Calculated properties

At the r2SCAN level, ThPd₆Pb (space group P4/mmm, no. 123) shows an imaginary part of the dielectric constant due to interband transitions at 0.5 eV of 17, an imaginary part of the dielectric constant due to interband transitions at 0.75 eV of 15, an imaginary part of the dielectric constant due to interband transitions at 1 eV of 33, an imaginary part of the dielectric constant due to interband transitions at 1.25 eV of 29, an imaginary part of the dielectric constant due to interband transitions at 1.5 eV of 30 and an imaginary part of the dielectric constant due to interband transitions at 2 eV of 24.
According to HSE06, NaLiAl₂Te₄ (space group I4̄, no. 82) has a computed minimum vertical gap between the valence and conduction bands of 3.22 eV, a computed E_gap with SO coupling of 3.00 eV and a computed lowest direct bandgap including spin-orbit interaction of 3.00 eV.
At the r2SCAN level, PrAgSn (space group P63mc) shows an unscreened Drude plasma frequency ħω_p of 1.58 eV, a minimum unscreened plasma energy over polarizations of 1.09 eV, a first (lowest) plasmon energy of 12.39 eV, a total solar absorptance of an opaque surface of 49 %, a visible light transmission (VLT) through a 10 nm film of 23 % and a width of the hyperbolic region of 0.00 eV.
At the r2SCAN level, RbNaTcO4 (space group I-4) shows a NV (300 K) of 8.3e+20 cm^-3.
According to r2SCAN+rVV10, C₄H₇NO₂S (space group P2₁2₁2₁, no. 19) has an electron effective mass of 5.80 m_e.
At the r2SCAN level, HfTiPd (space group P4/mmm, no. 123) shows an atomic volume of 18 Å³/atom.
At the r2SCAN level, LaRhGe₂Si (space group I4mm, no. 107) shows an electron occupation of the 5d subshell per lanthanum atom of 2.2, a La 5d-band center vs. EF (occupied states) of -3.19 eV, an electron occupation of the 4f subshell per lanthanum atom of 0.2, a La 4f-band center vs. EF (occupied states) of -1.85 eV, an electron occupation of the 4d subshell per rhodium atom of 8.4 and a Rh 4d-band center vs. EF (occupied states) of -3.18 eV.
According to r2SCAN, SrAg4Al9 (space group I4/mcm) has an elastic modulus c11 of 102 GPa, an elastic modulus c12 of 76.3 GPa, an elastic modulus c13 of 59.8 GPa, an elastic modulus c33 of 110 GPa, an elastic modulus c44 of 11.8 GPa and an elastic modulus c66 of 30.9 GPa.